DFT results

CaAl$_{2}$Se$_{4}$ (Cccm), at 600 K | r2SCAN+rVV10 | 50% thermal conductivity accumulation frequency at 100 nm grain size 60 1/cm | 90% thermal conductivity accumulation frequency at 100 nm grain size 339 1/cm
Ca2CrSbO6 (P21/m), at 300 K | r2SCAN+U | 50% thermal conductivity accumulation frequency at 100 nm grain size 98 1/cm | 90% thermal conductivity accumulation frequency at 100 nm grain size 292 1/cm
Ba$_{3}$Sc$_{2}$H$_{2}$O$_{5}$ (I4/mmm), at 300 K | r2SCAN | 50% thermal conductivity accumulation frequency at 100 nm grain size 72 1/cm | 90% thermal conductivity accumulation frequency at 100 nm grain size 321 1/cm
Ag$_{2}$CuTaS$_{4}$ (Pmn2$_{1}$), at 300 K | r2SCAN | 50% thermal conductivity accumulation frequency at 100 nm grain size 25 1/cm | 90% thermal conductivity accumulation frequency at 100 nm grain size 103 1/cm
NaSrP (P$\bar{6}$2m), at 600 K | r2SCAN+rVV10 | 50% thermal conductivity accumulation frequency at 100 nm grain size 61 1/cm | 90% thermal conductivity accumulation frequency at 100 nm grain size 170 1/cm
HoMoO4F (P21/c), at 300 K | r2SCAN | 50% thermal conductivity accumulation frequency at 100 nm grain size 56 1/cm | 90% thermal conductivity accumulation frequency at 100 nm grain size 332 1/cm
La$_{2}$MgS$_{4}$ (Pnma), at 300 K | r2SCAN+rVV10 | 50% thermal conductivity accumulation frequency at 100 nm grain size 45 1/cm | 90% thermal conductivity accumulation frequency at 100 nm grain size 126 1/cm
CsAlF$_{4}$·2H$_{2}$O (C2/c), at 300 K | r2SCAN | 50% thermal conductivity accumulation frequency at 100 nm grain size 49 1/cm | 90% thermal conductivity accumulation frequency at 100 nm grain size 357 1/cm
InMoO$_{4}$ (P2$_{1}$/c), at 600 K | r2SCAN+U | 50% thermal conductivity accumulation frequency at 100 nm grain size 75 1/cm | 90% thermal conductivity accumulation frequency at 100 nm grain size 271 1/cm
Sr$_{3}$ZnPtO$_{6}$ (R$\bar{3}$c), at 300 K | r2SCAN | 50% thermal conductivity accumulation frequency at 100 nm grain size 72 1/cm | 90% thermal conductivity accumulation frequency at 100 nm grain size 303 1/cm
ilmenite-type MgSnO$_{3}$ (R$\bar{3}$), at 600 K | r2SCAN | 50% thermal conductivity accumulation frequency at 100 nm grain size 94 1/cm | 90% thermal conductivity accumulation frequency at 100 nm grain size 288 1/cm
Ni$_{2}$PdO$_{4}$ (Cmmm), at 300 K | r2SCAN+U | 50% thermal conductivity accumulation frequency at 100 nm grain size 128 1/cm | 90% thermal conductivity accumulation frequency at 100 nm grain size 324 1/cm